According to DD-PBE0 on HSE06 geometries, a substitutional Se impurity at the O site in monoclinic InGaZnO4 (P2/m) (Ga and Zn ordered in rows, charge +1, spin 1/2, on the O site with 2 Ga and 2 Zn at a mean 2.03 Å, about Cs symmetry, nucleus: In with 6 O at 2.13 to 2.25 Å, 4.65 Å from the atom with the most spin, mean of 2 alike) (remark: this charge is never the stable one; the isotropic part lacks core polarization) has an isotropic ¹¹⁵In hyperfine coupling a of -17.3 MHz and an axial ¹¹⁵In hyperfine coupling b (A∥ = a + 2b) of 0.74 MHz.
At the HSE06 hybrid DFT level, an O-site vacancy adjacent to a substitutional Mg impurity at the In site in c-In2O3 (charge +2, spin 1/2, on the In site with 6 O at a mean 2.19 Å, about C1 symmetry, nucleus: In with 6 O at 2.17 to 2.19 Å, 3.68 Å from the atom with the most spin) (remark: the isotropic part lacks core polarization) shows an isotropic ¹¹⁵In hyperfine coupling a of -47.8 MHz and an axial ¹¹⁵In hyperfine coupling b (A∥ = a + 2b) of -0.95 MHz.
At the DD-PBE0 on HSE06 geometries level, a P interstitial in InP (charge +2, spin 1/2, about C3v symmetry, nucleus: In with 4 P at 2.54 to 2.63 Å, 3.42 Å from the atom with the most spin, mean of 3 alike) (remark: this charge is never the stable one; the isotropic part lacks core polarization) shows an isotropic ¹¹⁵In hyperfine coupling a of 96.9 MHz and an axial ¹¹⁵In hyperfine coupling b (A∥ = a + 2b) of 6.84 MHz.